Simulation summary

We ran DFT-PBEsol on PdCu5Zn6 intermetallic (Cmmm) (remark: without LO-TO splitting) and found that its highest-frequency Γ mode without LO–TO splitting is 225 cm^-1.

When iridium nickel boride (Ir3NiB3) (R-3) is calculated with DFT (LDA), the density of states within about 0.4 eV of the Fermi energy is 0.367 states/eV per atom.

When a (110) slab of Pt3Ag5 intermetallic (P4/mmm) (thickness t = 4.0 Å) is calculated with BLYP (remark: doubtful), the density of states within about 0.2 eV of the Fermi energy is 0.964 states/eV per atom.

When a (100) thin film of TiCoPtGa intermetallic (around 10 angstroms thick, outermost gallium swapped out for aluminum) is calculated with DFT-r2SCAN, the calculated band-gap energy is 0.00 eV.

We ran r2SCAN+SOC on a substitutional Zr impurity at the Sc site (ZrSc) in ScTiNi intermetallic (Pnma) (site fraction 1/8) and found that its density of states within about 0.4 eV of the Fermi energy is 0.729 states/eV per atom.

We ran DFT-PBEsol on a (10-10) slab of Mn2Fe3Al4 intermetallic (P-3m1) (thickness t = 7.1 Å) and found that its average nearest-neighbor distance is 2.388 angstrom, its geometric slab thickness excluding atomic radii is 6.000 angstrom and its minimum nearest-neighbour distance is 2.258 angstrom.

When V2Pd (P4/nmm) is calculated with DFT-PBEsol, the elastic stiffness coefficient c33 is 254.0 GPa, the elastic stiffness coefficient c44 is 50.35 GPa, the Poisson's ratio from the Hill-averaged bulk and shear moduli is 0.372, the aggregate compressional wave velocity V_P is 5.683 km/s, the aggregate shear-wave velocity V_S is 2.567 km/s and the θ_D^el is 361.9 K.

When titanium selenide (Ti2Se) (C2/m) is calculated with rev-vdW-DF2 (remark: doubtful: it includes the strain energy of another functional's geometry), the ΔE_f is -0.82 eV per atom.

When Sc3Pt4In (R-3m) is calculated with DFT-PBEsol, the density of states within about 0.2 eV of the Fermi energy is 0.489 states/eV per atom, the arithmetic mean of the Voigt and Reuss shear moduli is 36.28 GPa, the Hill-averaged Young's modulus is 100.8 GPa, the elastic stiffness coefficient c11 is 223.8 GPa, the elastic stiffness coefficient c12 is 132.8 GPa and the elastic stiffness coefficient c13 is 107.7 GPa.

When W substituting for V in VAgGa (P4/nmm) (1 in 8) is calculated with DFT-HSE06, the density of states within about 0.4 eV of the Fermi energy is 0.326 states/eV per atom.

We ran DFT (LDA) on a (001) thin film of Ag4Cu intermetallic (thickness ≈ 11 Å, indexed as {103} in the underlying tetragonal cell, Pd substituted for the outermost Ag) and found that its electron work function is 5.16 eV.

We ran DFT (LDA) on a substitutional As impurity at the O site (AsO) in rutile-type IrO2 (site fraction 1/16) and found that its density of states within about 0.4 eV of the Fermi energy is 0.465 states/eV per atom.

When a (010) slab of Sc6As5Se (C2/m) (thickness t = 5.7 Å) is calculated with DFT-r2SCAN, the density of states within about 0.2 eV of the Fermi energy is 0.461 states/eV per atom.

We ran DFT-HSE06 on TaAu2 (Cmmm) and found that its calculated band-gap energy is 0.00 eV.

When a (110) slab of lanthanum nickel oxide (La2Ni2O5) (P42/m) (thickness t = 9.3 Å) is calculated with HISS+SOC (remark: doubtful: it includes the strain energy of another functional's geometry), the specific surface energy is 1.36 J/m2.

When a (100) slab of zirconium titanium silicide (ZrTiSi4) (Pmma) (thickness t = 3.6 Å) is calculated with DFT-r2SCAN, the specific surface energy is 1.64 J/m2.

We ran HSEsol on Sc2SbTe (R3m) and found that its calculated band-gap energy is 0.00 eV.

When a substitutional Tl impurity at the In site (TlIn) in rubidium sodium indium iodide (Rb2NaInI4) (P2/m) (site fraction 1/4) is calculated with DFT-r2SCAN, the calculated largest spacing between adjacent energy levels near the Fermi level is 3.141 eV and the calculated occupied-unoccupied gap is 3.141 eV.

We ran DFT-r2SCAN on GaInPSb (P3m1) and found that its a is 4.226 angstrom and its lattice parameter c is 7.091 angstrom.

We ran DFT-r2SCAN on a substitutional Ge impurity at the Al site (GeAl) in Nb6PtAl intermetallic (Pm-3) (site fraction 1/4) and found that its substitutional energy is -0.10 eV.

We ran DFT-PBEsol on hafnium zirconium vanadium nitride (HfZr3VN5) (I4mm) (remark: not the ground state) and found that its calculated band-gap energy is 0.00 eV.

We ran DFT-r2SCAN on Mg4IrPtSi2 (P-6m2) and found that its a is 4.222 angstrom and its lattice parameter c is 8.642 angstrom.

When Si substituting for Bi in BaBi3 (Pm-3m) (1 in 24) is calculated with DFT-r2SCAN (remark: doubtful), the density of states within about 0.4 eV of the Fermi energy is 0.537 states/eV per atom.

We ran DFT-HSE06 on Mg8PSe7 (Immm) (close pair) and found that its minimum P–P separation is 2.413 angstrom.